Q: What does TASK on r2SCAN+rVV10 geometries give for a shorted capacitor of tetragonal (P4mm) PbTiO3 (001) between SrO-ended SrMoO3(001) electrodes (17 cation planes thick, ending in TiO2, cubic perovskite SrMoO3 strained to fit the film, abrupt single-domain model) (remark: the same calculation in r2SCAN+rVV10 missed its lab check; sensitive to the k-mesh; carriers spilled into the film in r2SCAN+rVV10, so barriers and fields reflect a pinned band edge, not the interface; includes any change in the interface's bonding)?
A: The electron barrier change ΔΦn upon polarization switching (away from the electrode minus toward it) is 1.31 eV.

Task: estimate the r2SCAN+rVV10 result for a CoAl/ZrO2/CoAl capacitor (polar Pca2_1 (001) film, (110) electrodes, short-circuited) (single-domain slab with 8 cation planes, CoAl in the CsCl structure strained to fit it, atomically abrupt interfaces, polarization measured from the cubic fluorite structure) (remark: this method missed its lab check; the electrode is strained by up to 6.5%; sensitive to spin; includes any change in the interface's bonding).
Answer: electron barrier change ΔΦn upon polarization switching (away from the electrode minus toward it) -0.78 eV, n-type Schottky barrier shift for P away from the electrode relative to P toward it, rescaled to a thick ferroelectric layer -0.63 eV and effective screening length λ_eff -0.051 Å

Task: estimate the PBEsol on r2SCAN+rVV10 geometries result for a shorted capacitor of wurtzite AlN (0001) between Al-ended NiAl(001) electrodes (8 cation planes thick, CsCl-type NiAl strained to fit the film, abrupt single-domain model) (remark: the same calculation in r2SCAN+rVV10 missed its lab check; the electrode is strained by up to 6.0%; includes any change in the interface's bonding).
Answer: electron barrier change ΔΦn upon polarization switching (away from the electrode minus toward it) -0.86 eV

Q: What does LDA on r2SCAN+rVV10 geometries give for (001)-oriented polar orthorhombic Hf0.5Zr0.5O2 (space group Pca2_1) between short-circuited (110)-oriented iridium electrodes (thickness = 8 cation planes, ordered alloy configuration, misfit strain applied to the fcc Ir electrodes, abrupt interfaces and a single domain assumed, polarization w.r.t. nonpolar cubic fluorite) (remark: the same calculation in r2SCAN+rVV10 missed its lab check; includes any change in the interface's bonding)?
A: The electron barrier change ΔΦn upon polarization switching (away from the electrode minus toward it) is -0.09 eV.

Task: estimate the r2SCAN+rVV10 result for a shorted capacitor of polar (Pca21) HfO2 (001) between Si-ended MoSi2(001) electrodes (8 cation planes thick, tetragonal MoSi2 strained to fit the film, abrupt single-domain model, polarization counted from cubic fluorite) (remark: this method missed its lab check; includes any change in the interface's bonding).
Answer: electron barrier change ΔΦn upon polarization switching (away from the electrode minus toward it) -0.68 eV, n-type Schottky barrier shift for P away from the electrode relative to P toward it, rescaled to a thick ferroelectric layer -0.58 eV and effective screening length λ_eff -0.047 Å

Q: What does PBEsol on r2SCAN+rVV10 geometries give for a shorted capacitor of wurtzite AlN (0001) between Si-ended CoSi2(111) electrodes (8 cation planes thick, fluorite-type CoSi2 strained to fit the film, abrupt single-domain model) (remark: the same calculation in r2SCAN+rVV10 missed its lab check; an electrode reconstructed; includes any change in the interface's bonding)?
A: The electron barrier change ΔΦn upon polarization switching (away from the electrode minus toward it) is -0.44 eV.

Q: What does RPBE on r2SCAN+rVV10 geometries give for a shorted capacitor of polar (Pca21) ZrO2 (111) between Pt(111) electrodes (6 cation planes thick, fcc Pt strained to fit the film, abrupt single-domain model, polarization counted from cubic fluorite) (remark: the same calculation in r2SCAN+rVV10 missed its lab check; includes any change in the interface's bonding)?
A: The electron barrier change ΔΦn upon polarization switching (away from the electrode minus toward it) is 0.07 eV.

Task: estimate the TASK on r2SCAN+rVV10 geometries result for a shorted MIM structure with ruthenium-terminated RuAl(001) plates and a (001)-oriented P4mm BaTiO3 insulator (TiO2-terminated film of 17 cation planes, RuAl electrodes (CsCl structure) coherently strained to the film, sharp interfaces, monodomain) (remark: the same calculation in r2SCAN+rVV10 missed its lab check; the electrode is strained by up to 5.9%; carriers spilled into the film in r2SCAN+rVV10, so barriers and fields reflect a pinned band edge, not the interface; includes any change in the interface's bonding).
Answer: electron barrier change ΔΦn upon polarization switching (away from the electrode minus toward it) 0.76 eV